Calculated properties

[LDA] Ag3Sb (Pmm2) (remark: without LO-TO splitting): highest zone-center phonon frequency = 174 cm-1